Computed values

Calculations on BaRuZnP(100) surface in No. 129 (5.9 Å film) with BEEF-vdW yield a density of states within about 0.2 eV of the Fermi level of 0.672 states/eV per atom.
Calculations on the (110) surface of MgIrAgIn in F-43m (6.8 Å film) with r²SCAN+SOC (remark: doubtful) yield a density of states within about 0.2 eV of the Fermi level of 0.454 states/eV per atom.
Calculations on CoAu2Zn5(100) surface in No. 139 (3.9 Å film) with DFT-LDA yield a density of states within about 0.2 eV of the Fermi level of 0.393 states/eV per atom.
Calculations on PtTe5(100) surface in No. 10 (10.2 Å film) with rVV10 yield a density of states within about 0.2 eV of the Fermi level of 0.621 states/eV per atom.
With DFT-LDA, we obtain for the (001) surface of NiBi2O6 in P42/mnm (4.9 Å film) a density of states within about 0.2 eV of the Fermi level of 0.946 states/eV per atom, a spin polarisation near the Fermi level of -82.36 % and a largest spin moment on one atom of 0.413 μB.
Calculations on La5Zn4Al(101) surface in No. 123 (10.9 Å film) with v2-sregTM yield a density of states within about 0.2 eV of the Fermi level of 0.977 states/eV per atom.
Calculations on Ba2IrO4(100) surface in No. 139 (10.0 Å film) with HSE03 yield a density of states within about 0.2 eV of the Fermi level of 0.368 states/eV per atom.
With DFT (PBEsol), we obtain for a (110) slab of Sc5NiAg4 (about 9 Å thick (on the ordered crystal's own axes)) a density of states within about 0.2 eV of the Fermi level of 0.984 states/eV per atom.